Simulation summary

We ran RPA@r2SCAN on ZrRhNiCu (No. 47) and found that its ΔH_f is -0.49 eV per atom.

We ran optB86b-vdW on RhNiAg4 (Pmmm) (remark: doubtful: it includes the strain energy of another functional's geometry) and found that its ΔH_f is 0.24 eV per atom.